DFT results

[TiO(C2H3NO2)(OH)2]²⁻(aq), distorted square pyramidal, singlet, ligand bound by 1 O on N and 1 carbonyl O; ligand, in any protonation state: acetohydroxamate by B3LYP-D4/C-PCM with no outer waters -> bond length from Ti to the ligand's O on N 1.989 Å, length of the Ti–O bond to the ligand's carbonyl group 2.074 angstrom, Ti–O_oxo distance 1.700 angstrom, shortest titanium–hydroxide bond length 1.932 angstrom, longest Ti–OH bond length 1.950 angstrom